Computed values

PBEsol (partly with r²SCAN force constants) + T-matrix and Boltzmann transport predicts that As_{Zn} in sphalerite ZnTe (charge state +1, free-carrier scattering neglected) (remark: the same calculation in r2SCAN missed its lab check on dopants that give free carriers; the defect's scattering is probably a little low; from a small supercell, whose images affect the defect strongly) has a n_defect for a 10% reduction in κL at room temperature of 3.1e+18 cm^-3 and a n_defect for a 50% reduction in κL at room temperature of 5.7e+19 cm^-3.
PBEsol (partly with r²SCAN force constants) + T-matrix and Boltzmann transport predicts that Pᵢ in Ge-I (charge state -1, free-carrier scattering neglected) (remark: the same calculation in r2SCAN missed its lab check on dopants that give free carriers; rough, as its electronic state depends on the k-points; the host's gap nearly or wholly closes in this functional; rough, as an atom is too loosely held to be harmonic; sensitive to a small gap between the defect's levels) has a n_defect for a 10% reduction in κL at room temperature of 3.2e+18 cm^-3 and a n_defect for a 50% reduction in κL at room temperature of 6.9e+19 cm^-3.